DFT results

Task: estimate the SCAN+rVV10 result for HfS2Br2 in C2/m.
Answer: hole mass (harmonic mean over directions) 2.357 m_e